We ran DFT-r2SCAN on the (111) surface of ScTiRu2 (Fm-3m) (ending in Ru over Ti and, on the other side, ending in Sc over Ru) and found that its surface energy γ̄ (mean of top and bottom surfaces) is 2.58 J/m^2 and its mean surface stress (fxx + fyy)/2 (tension positive) is 3.2 N/m.

We ran DFT-r2SCAN on the (110) surface of La3Fe2O10 (C2/m) (ending in O over Fe, O and La and, on the other side, ending in O over O) and found that its surface energy γ̄ (mean of top and bottom surfaces) is 0.78 J/m^2 and its mean surface stress (fxx + fyy)/2 (tension positive) is 1.0 N/m.

We ran DFT-r2SCAN on the (0001) face of titanium oxide Ti6O (P-31m) (outermost layer O, subsurface 3 Ti and, on the other side, outermost layer 3 Ti, subsurface 3 Ti) and found that its surface energy γ̄ (mean of top and bottom surfaces) is 2.10 J/m^2 and its mean surface stress (fxx + fyy)/2 (tension positive) is 0.5 N/m.

We ran DFT-r2SCAN on B2CIr2La(110) surface (I4/mmm) (outermost layer 2 Ir, subsurface LaB2C and, on the other side, outermost layer LaB2C, subsurface 2 Ir) and found that its surface energy γ̄ (mean of top and bottom surfaces) is 1.71 J/m^2 and its mean surface stress (fxx + fyy)/2 (tension positive) is 1.3 N/m.

When the (103) face of yttrium manganese ruthenium germanide YMnRuGe2 (I-4m2) (outermost layer a half layer of Mn, subsurface Ge and, on the other side, outermost layer a half layer of Mn, subsurface Ru) is calculated with DFT-r2SCAN, the surface energy γ̄ (mean of top and bottom surfaces) is 1.46 J/m^2 and the mean surface stress (fxx + fyy)/2 (tension positive) is 0.9 N/m.

We ran DFT-r2SCAN on AlC2Zr3 MAX phase(10-10) surface (P63/mmc) (outermost layer ZrAl, subsurface ZrC and, on the other side, outermost layer ZrC, subsurface ZrC) and found that its surface energy γ̄ (mean of top and bottom surfaces) is 2.65 J/m^2 and its mean surface stress (fxx + fyy)/2 (tension positive) is 0.5 N/m.

We ran DFT-r2SCAN on BrGa3Ge3Na4O12(211) surface (P-43n) (outermost layer a half layer of O, subsurface O, a half layer of Na, NaGaGeO (out of NaGaGeO2) and 2 O and, on the other side, outermost layer O (out of NaGaGeO2), subsurface a half layer of Na, a half layer of O and GaGe) and found that its surface energy γ̄ (mean of top and bottom surfaces) is 0.96 J/m^2, its energy of filled surface states above the top of the valence band is 1.63 eV and its mean surface stress (fxx + fyy)/2 (tension positive) is 0.2 N/m.

When CuPt-ordered AsIn2P(01-18) surface (R3m) (outermost layer AsIn2P, subsurface AsIn2P) is calculated with r2SCAN+rVV10, the surface energy γ̄ (mean of top and bottom surfaces) is 0.76 J/m^2 and the mean surface stress (fxx + fyy)/2 (tension positive) is 0.5 N/m.

When intermetallic La5Cu4AuAl15(101) surface (I4mm) (outermost layer La, subsurface Al, Cu, Al, Al, La, Al, Cu, Al, Al, La, Al and Au and, on the other side, outermost layer Al, subsurface Al, Cu, Al, La, Al, Al, Cu, Al, La, Al, Al and Au) is calculated with DFT-r2SCAN, the surface energy γ̄ (mean of top and bottom surfaces) is 1.39 J/m^2 and the mean surface stress (fxx + fyy)/2 (tension positive) is 1.5 N/m.

We ran DFT-r2SCAN on LaP6Si2(110) surface (Cmc21) (outermost layer 2 P, subsurface SiP2 and, on the other side, outermost layer P, subsurface 2 P) and found that its surface energy γ̄ (mean of top and bottom surfaces) is 0.90 J/m^2, its unoccupied surface-state position below the conduction band edge is 0.91 eV and its mean surface stress (fxx + fyy)/2 (tension positive) is 1.1 N/m.

We ran DFT-r2SCAN on intermetallic FeCo3(100) surface (P4/mmm) (outermost layer FeCo, subsurface 2 Co and, on the other side, outermost layer 2 Co, subsurface FeCo) and found that its surface energy γ̄ (mean of top and bottom surfaces) is 2.66 J/m^2 and its mean surface stress (fxx + fyy)/2 (tension positive) is 0.7 N/m.

We ran DFT-r2SCAN on the (103) face of strontium gallium oxide Sr3Ga2O6 (I4/mmm) (outermost layer 2 O, subsurface Ga and Sr and, on the other side, outermost layer O, subsurface Sr) and found that its surface energy γ̄ (mean of top and bottom surfaces) is 1.15 J/m^2, its energy of filled surface states above the top of the valence band is 0.89 eV, its unoccupied surface-state position below the conduction band edge is 0.41 eV and its mean surface stress (fxx + fyy)/2 (tension positive) is 1.2 N/m.

We ran r2SCAN+rVV10 on the (010) surface of Sr5Cd2Sb5F (Cmcm) (ending in Sr over 2 Cd, 2 Sb, F, Sb, 2 Sr, 2 Sr, Sb, F, 2 Sb, 2 Cd, Sr and Sr and, on the other side, ending in half a plane of Sr over 2 Sb) and found that its surface energy γ̄ (mean of top and bottom surfaces) is 0.71 J/m^2 and its mean surface stress (fxx + fyy)/2 (tension positive) is 0.1 N/m.

When the (01-12) face of scandium indium telluride ScInTe2 (R3m) (outermost layer Te, subsurface Sc, Te and In and, on the other side, outermost layer In, subsurface Te) is calculated with r2SCAN+rVV10, the surface energy γ̄ (mean of top and bottom surfaces) is 0.51 J/m^2 and the mean surface stress (fxx + fyy)/2 (tension positive) is 0.5 N/m.

We ran DFT-r2SCAN on the (001) face of yttrium rhodium germanide YRh2Ge2 (I4/mmm) (outermost layer Y, subsurface Ge and, on the other side, outermost layer Ge, subsurface 2 Rh) and found that its surface energy γ̄ (mean of top and bottom surfaces) is 1.29 J/m^2 and its mean surface stress (fxx + fyy)/2 (tension positive) is -0.1 N/m.

We ran DFT-r2SCAN on the (011) surface of Rh2GeSb (Pmc21) (ending in Sb over RhSb and, on the other side, ending in Ge over Rh2Ge) and found that its surface energy γ̄ (mean of top and bottom surfaces) is 1.45 J/m^2 and its mean surface stress (fxx + fyy)/2 (tension positive) is 2.6 N/m.